Calculations on MnCo5Ga2 (I4/mmm) with DFT (PBEsol) yield a ΔE$_f$ of -0.13 eV/atom.
Calculations on wurtzite HgS (P6$_3$mc) with r2SCAN+D3(BJ) yield a ΔE$_f$ of -0.23 eV/atom. Experiment gives HgS (P3121) a formation enthalpy of -58.16 kJ/mol, or -0.3014 eV/atom (298 K, red form).